{"compound": "MoTaN", "space_group": "P4/nmm", "system": "Na_Mo defect, 1/8 substitution", "method": "PET-OMat-S (machine-learned potential)", "substitution energy [eV]": 3.86}
{"compound": "β-Nb₂C", "system": "Mg_Nb defect, 1/18 substitution", "method": "r2SCAN", "substitution energy [eV]": 2.14}
{"compound": "Pd₂LaGeSb", "space_group": "Cmme", "system": "Pb_Ge defect, 1/6 substitution", "method": "PBEsol", "substitution energy [eV]": 1.06}
{"compound": "Bi₄Sr₈OF₂", "space_group": "I4/mmm", "system": "Ge_Bi defect (14-fold site), 1/8 substitution", "method": "r2SCAN", "substitution energy [eV]": 2.07}
{"compound": "Al₂In₅Sb₇", "space_group": "Cm", "system": "Hg_Al defect (site 1 of 2), 1/6 substitution", "method": "vdW-DF3-opt1", "remark": "doubtful: it includes the strain energy of another functional's geometry", "substitution energy [eV]": 0.83}
{"compound": "Zn₄NiSc", "space_group": "Pmma", "system": "Hf_Sc defect, 1/4 substitution", "method": "r2SCAN", "substitution energy [eV]": 0.47}
{"compound": "Ti₅HfN₆", "space_group": "P4/mmm", "system": "O_N defect (site 3 of 4), 1/24 substitution", "method": "SevenNet-l3i5 (machine-learned potential)", "substitution energy [eV]": -1.38}
{"compound": "purple plague (AuAl2)", "space_group": "Fm-3m", "system": "Re substituting for Au, 1 in 16", "method": "PBEsol", "remark": "doubtful", "substitution energy [eV]": 2.19}
{"compound": "NiCoMo₂Si₂", "space_group": "R3m", "system": "Sn_Si defect (4-fold site), 1/8 substitution", "method": "LDA", "remark": "doubtful: it includes the strain energy of another functional's geometry", "substitution energy [eV]": 0.83}
{"compound": "Cs2Li3At5", "space_group": "C2/m", "system": "Mn substituting for Li (6-fold site), 1 in 9", "method": "HSE06", "substitution energy [eV]": 2.48}
{"compound": "Nb₃Ta₂HfN₆", "space_group": "P6̄m2", "system": "C_N defect (next to 6 Nb), 1/24 substitution", "method": "MACE-MPA-0 (machine-learned potential)", "substitution energy [eV]": 1.83}
{"compound": "CoV₃", "space_group": "Pm3̄n", "system": "Fe_V defect, 1/24 substitution", "method": "r2SCAN", "substitution energy [eV]": 0.94}
{"compound": "RhRuSrP₂", "space_group": "I4̄m2", "system": "Hf_Sr defect, 1/5 substitution", "method": "PBEsol", "substitution energy [eV]": 2.24}
{"compound": "AgPdO₃", "space_group": "Cmmm", "system": "S_O defect (3-fold site), 1/18 substitution", "method": "HSE06", "substitution energy [eV]": 0.86}
{"compound": "AlB2-type YSi₂", "system": "Cu_Si defect, 1/16 substitution", "method": "r2SCAN+D3(BJ)", "substitution energy [eV]": -1.57}
{"compound": "AlB2-type ScB₂", "system": "Ga_B defect, 1/16 substitution", "method": "HSE06", "substitution energy [eV]": 2.58}